DFT results

GaAl3P3As, film with its surfaces parallel to the (11-20) planes, slab thickness of about 10 Å, surface indexed in the ordered cell | DFT (LDA) | ionization potential: 5.72 eV
monoclinic YScIn2N4 (P2_1/m), Zr_Y, 1-in-4 replacement | PET-OMat-S+D3(BJ) (machine-learned potential) | substitution energy: 0.19 eV
K2SnZrSe4 (P2/m), neutral Se vacancy (next to 3 K, 1 Sn and 2 Zr), 32-atom cell | vdW-DF2 (remark: doubtful: the moment doesn't fit the electron count, so bands are partly filled on this k-mesh) | net spin magnetisation per cell: 0.930 μ_B | largest local magnetic moment (spin contribution): 0.125 μ_B
MgTiCu4In2 (P4/mmm), neutral Cu vacancy, 32-atom cell | DFT (r2SCAN) | D(E) averaged from about 0.4 eV below to about 0.4 eV above EF: 0.360 states/eV per atom
tetragonal InAg6Ga (P4/mmm) | DFT (r2SCAN) | reflectance (589 nm): 88.40 % | Im(ñ) at 589 nm: 4.313
Sc5Pd4Al, film with its surfaces parallel to the (101) planes, thickness ≈ 10 Å, indexed as {510} in the underlying cubic cell, Rh substituted for the outermost Pd | hybrid DFT (HSE06) | calculated bandgap: 0.00 eV
cubic Rb2LiFeF6 (Fm-3m), Sn_Fe, 1-in-4 replacement | DFT (r2SCAN) (remark: doubtful: two programs disagree under PBEsol) | substitution energy: 0.53 eV
triclinic MoNCl3 (P-1), two-dimensional (2D) nanosheet, 2 monolayers | HISS | calculated minimum direct band gap: 3.273 eV
tetragonal NiIn3 (P4_2/mnm), Cd_In (6-fold site), 1-in-24 replacement | hybrid DFT (HSE06) | substitution energy: -0.15 eV
rhombohedral RuPt2Au(11-20) surface (R-3m), 5.5 Å thick layer | DFT-PBEsol | D(E) averaged from about 0.2 eV below to about 0.2 eV above EF: 1.325 states/eV per atom
rhombohedral Pd4Bi4Te3Se (R3) | DFT (r2SCAN) | calculated bandgap: 0.00 eV
monoclinic Ca2TeO5 (C2/c), Te_Ca[0], 32-atom simulation cell | DFT-PBEsol (remark: doubtful) | calculated maximum gap around the Fermi energy: 1.193 eV
tetragonal HfPd2Ag(110) surface (P4/mmm), 12.0 Å thick layer | HSE12s | calculated bandgap: 0.00 eV
orthorhombic IrPdGe2 (Pmn2_1), Ge_Pd[0], vs. pure elements, 32 atoms/cell | PET-MAD-S 1.6 (machine-learned potential) | E_f: 2.42 eV
cubic Ti4PdS8 (F-43m) | r2SCAN+SOC | calculated gap between the highest occupied and lowest unoccupied levels: 0.000 eV
orthorhombic MgSiSbAs (I2_12_12_1) | PET-OMAD-S (machine-learned potential) | heat of formation: -0.13 eV per atom